Computed values

HfAg2Cs2S4 (No. 21) | r²SCAN+rVV10 | net magnetic moment: 0.0 μB/atom
Al2Y5Te2 (No. 64) | r²SCAN, with independent particles | film's extinction coefficient k at 365 nm: 1.50 | film's refractive index n at 365 nm: 2.42
KSb2Se4 (No. 2) | strained cells' levels (r²SCAN, without spin-orbit coupling) | holes' deformation potential: 1.4 eV
In4ZnP4S (No. 160) | r²SCAN | bulk modulus: 68 GPa
Pd7Fe5 (No. 12) | PBEsol, quasi-harmonic to first order | mean linear thermal expansion at 300 K by PBEsol: 10.47 10⁻⁶/K | mean linear thermal expansion from 300 to 1000 K by PBEsol: 10.9 10⁻⁶/K | mean Grüneisen parameter at 300 K by PBEsol: 1.99 | thermal pressure coefficient at 300 K by PBEsol: 5.91 MPa/K
CaI2 (No. 164) | HSE06+D3 | computed band gap: 4.4 eV; vs experiment: band gap 6.0 eV
AlSiTe3 (No. 162) | r²SCAN+rVV10 | volume: 29 Å³/atom
USrBa2O6 (No. 14) | perturbation theory (r²SCAN) | electronic permittivity, as AMSET was given it: 3.9
Ni4Hf8N(013) surface (No. 74), without spin polarization | r²SCAN | surface energy: 2.2 J/m2
ScO (No. 59) | r²SCAN | product of λ and the phonons' mean square energy in r2SCAN, with any correction for spin-orbit coupling: 330 meV² | logarithmic mean energy of the phonons that couple in r2SCAN, with any correction for spin-orbit coupling: 33.1 meV | thermodynamic critical field at 0 K: 0 mT
In2BaO4 (No. 62) | r²SCAN, of the electrons alone, at long wavelengths | birefringence: 0.053 | refractive index: 2.102
MoHfN2 (No. 194) | HSE | net magnetic moment: 0.2 μB/atom
La5B2N6 (No. 12) | Meep, on r²SCAN+rVV10 | wire-grid extinction ratio at 365 nm: 11.4 dB | wire-grid transmittance at 365 nm: 77 %
CuCo4InSe8 (F-43m), temperature: 300 | Boltzmann equation in PET-MAD, on a structure that the potential relaxed and DFT didn't | mean lattice thermal conductivity at 300 K by the Boltzmann equation in a learned potential: 6.84 W/(m K) | lattice thermal conductivity in its best direction at 300 K by the Boltzmann equation in a learned potential: 6.84 W/(m K) | lattice thermal conductivity in its worst direction at 300 K by the Boltzmann equation in a learned potential: 6.84 W/(m K) | ratio of the best direction's lattice thermal conductivity to the worst's at 300 K by the Boltzmann equation in a learned potential: 1.00 | mean lattice thermal conductivity with one isotope of each element at 300 K by the Boltzmann equation in a learned potential: 6.95 W/(m K) | mean width of the phonons, as a share of their frequency, at 300 K by the Boltzmann equation in a learned potential: 0.74 %
TbCd3 (P63/mmc), (10-10) surface | r²SCAN | work function: 4.0 eV
Cu4Se5S (Pmmn), (021) surface | r²SCAN | work function: 5.3 eV
Ti2LuNaO6 (No. 31) | HSE | computed band gap: 4.1 eV
CdMg5S6(131) surface (No. 12) | r²SCAN | surface energy: 0.5 J/m2
dolomite-type MnSnB2O6 | r²SCAN | bulk modulus: 155 GPa
tetragonal InAgSe2 | r²SCAN | lattice thermal conductivity along a at 300 K by the Boltzmann equation in r2SCAN: 0.80 W/(m K) | lattice thermal conductivity along b at 300 K by the Boltzmann equation in r2SCAN: 0.80 W/(m K) | lattice thermal conductivity along c at 300 K by the Boltzmann equation in r2SCAN: 0.84 W/(m K) | free path beyond which half of the heat is carried at 300 K by the Boltzmann equation in r2SCAN: 24.3 nm | mean lattice thermal conductivity with one isotope of each element at 300 K by the Boltzmann equation in r2SCAN: 0.82 W/(m K) | share of the heat-carrying phonons' scattering that is by four-phonon collisions at 300 K by the Boltzmann equation in r2SCAN: 40.9 %; vs experiment: thermal conductivity 3 W/(m K) (298 K), thermal conductivity 3 W/(m K) (chalcopyrite, 300 K)
GaIn2Ag3Se6 (No. 5) | HSE | net magnetic moment: 0.0 μB/atom
CdCaSi2P4 (No. 82) | r²SCAN | volume: 22 Å³/atom
ordered Mg0.4Hg0.2Zn0.4Se (No. 5), temperature: 900, bands: hse06, carriers: electrons, doping: 19 | phonons at Γ and the response to a field (r²SCAN+rVV10) | static permittivity, as AMSET was given it: 9.7 | polar phonon's effective energy: 23 meV
GaRu4Mn2Ge (No. 166) | r²SCAN | density: 10.28 g/cm³ | energy above competing phases: -11 meV/atom | cohesive energy: 5.15 eV/atom | states at Fermi level: 0.53 per eV per atom